We ran r²SCAN with HSE06 band edges on the O$_{i}$ defect in α-quartz-type GaAsO$_4$ (remark: further charges may be stable) and found that its transition level above valence band (0/-1) is 3.42 eV, its transition level below conduction band (0/-1) is 1.98 eV, its transition level above valence band (-1/-2) is 3.74 eV and its transition level below conduction band (-1/-2) is 1.66 eV. We ran r²SCAN with HSE06 band edges on F on O's site in Sr2CaWO6 (P21/c) (site 4e at 0.27 0.73 0.45) (remark: further charges may be stable) and found that its zero phonon line (hole capture at charge 0) is 3.74 eV, its relaxation energy (hole capture at charge 0) is 1.10 eV, its mean phonon energy (hole capture at charge 0) is 78 meV, its lower bound on the Huang Rhys factor (hole capture at charge 0) is 14.1, its classical barrier to nonradiative capture (hole capture at charge 0) is 1.58 eV and its emission peak if radiative (hole capture at charge 0) is 2.64 eV. When the (100) facet of K$_2$Mg(CO$_3$)$_2$·4H$_2$O (P2$_1$/c) (top layer H, then O, from the bulk band edges) is calculated with HSE06, the ionization potential is 6.70 eV. When the (101) surface of Zr4NbC5 (I4/mmm) (ending in half a plane of C over Zr, C, Zr, C and Nb) is calculated with r2SCAN, the work function is 3.26 eV. When Te vacancy in Cu2InAlTe4 (I-42m) is calculated with r²SCAN+rVV10 with HSE06 band edges (remark: further charges may be stable), the transition level above valence band (0/-2) is 1.07 eV and the transition level below conduction band (0/-2) is 0.12 eV. When the (100) facet of PbZr$_3$O$_7$ (P2$_1$/m) (top layer O, then ZrO) is calculated with r2SCAN, the outer atoms move out from slab middle (O) is 0.28 Å. When Zr on Bi's site in BiO(IO3) (Pca21) (in equilibrium with the phases into which the crystal would decompose) is calculated with r²SCAN+rVV10 with HSE06 band edges, the formation energy with Fermi level at valence band top (charge +1) is -0.20 eV, the formation energy with Fermi level at valence band top (charge 0) is 2.54 eV and the formation energy with Fermi level at valence band top (charge -1) is 4.44 eV. We ran HSE06 on the (001) facet of Rb$_2$PaF$_7$ (C2/c) (top layer F, then F and Rb, from the bulk band edges) and found that its electron affinity is 3.23 eV. We ran r²SCAN with HSE06 band edges on the Al$_{Ge}$ defect in SnGeO$_4$ (I4$_1$md) (remark: further charges may be stable) and found that its transition level above valence band (0/-1) is 0.81 eV and its transition level below conduction band (0/-1) is 2.25 eV. We ran HSE06 on Cu on Zn's site next to In on Zn's site in wurtzite ZnO (P63mc) and found that its binding energy (positive if they attract) (Fermi level at the valence band's top) is -0.11 eV, its binding energy (positive if they attract) (Fermi level at mid-gap) is 0.08 eV, its binding energy (positive if they attract) (Fermi level at the conduction band's bottom) is 0.33 eV and its binding energy (positive if they attract) (between neutral defects) is 0.33 eV. When the Li$_{Cd}$ defect in CdBeS$_2$ (I$\bar{4}$2d) is calculated with r²SCAN with HSE06 band edges, the transition level above valence band (+1/0) is 0.32 eV, the transition level below conduction band (+1/0) is 3.20 eV, the transition level above valence band (0/-1) is 0.48 eV and the transition level below conduction band (0/-1) is 3.05 eV. When the N$_{O}$ defect in Sr$_3$CaHf$_4$O$_{12}$ (Pm) (Wyckoff site 2c, atomic coordinates 0.71, 0.29, 0.69) is calculated with r²SCAN with HSE06 band edges (remark: further charges may be stable), the transition level above valence band (0/-1) is 2.32 eV and the transition level below conduction band (0/-1) is 3.59 eV.